Calculated properties

Compound, Space group, System, Theory, Remark, Result
W2Mo3Se10, -, 2D form, LDA, -, electron affinity 4.07 eV
ErCo2Ge2, I4/mmm, -, GGA-PBEsol, -, density of states within about 0.2 eV of the Fermi level 1.362 states/eV per atom; spin polarisation near the Fermi level -61.54 %; largest spin moment on one atom 2.545 μB
Mg2Si3O8, C2/m, -, r²SCAN-L, -, hole mass (harmonic mean over directions) 3.142 m_e
LiOsF6, R-3, "(10-10) surface, 4.6 Å film", HSE06, -, calculated band gap 3.01 eV
NiCu3Al, Cm, -, r²SCAN, -, density of states within about 0.4 eV of the Fermi level 0.530 states/eV per atom; spin polarisation near the Fermi level -27.65 %; largest spin moment on one atom 0.409 μB
Sr2IrGaO6, C2/m, "neutral Sr-site vacancy, supercell size: 30 atoms", GGA-PBEsol, doubtful: two programs disagree under PBEsol, density of states within about 0.4 eV of the Fermi level 0.403 states/eV per atom; net spin moment of the cell 2.178 μB; largest spin moment on one atom 0.914 μB
Hf2Nb2In, I4/mmm, "Al replacing In, 1-in-5 replacement", r²SCAN+rVV10+SOC, doubtful: it includes the strain energy of another functional's geometry, substitution energy -0.02 eV
SrZnGa, Imm2, -, r²SCAN, -, density of states within about 0.4 eV of the Fermi level 0.401 states/eV per atom
TaSSe, -, 2D form, optB88-vdW, doubtful, work function 5.97 eV
BaCu2Al, Pmmn, "(010) surface, 3.5 Å film", TM, doubtful: it includes the strain energy of another functional's geometry, surface energy 1.18 J/m²
KTlCdSiS4, I222, -, MGGAC, doubtful, hole mass (harmonic mean over directions) 1.463 m_e
Rb2K2CdP2, R-3m, "(11-20)-oriented surface, 8.7 Å thick film", HSE06, -, calculated band gap 0.80 eV
Rb2Al2SeS3, P1, -, GGA-PBEsol, -, onset of strong absorption (10 per μm) 4.142 eV; reflectance at 589 nm 13.82 %; refractive index at 589 nm 2.184; extinction coefficient at 589 nm 0.000; refractive index at 193 nm 2.323; extinction coefficient at 193 nm 1.668
FeBi2HfO6, P2_1/c, "(010)-oriented surface, 9.0 Å thick film", AM05, doubtful: it includes the strain energy of another functional's geometry, surface energy 0.82 J/m²
MgV2Cl6, C2/m, "2D form, 1L nanosheet", SCAN+rVV10, not the ground state, magnetic moment 0.67 μB per atom
Ir3Cu, C2/m, -, GGA-PBEsol, -, density of states within about 0.4 eV of the Fermi level 0.915 states/eV per atom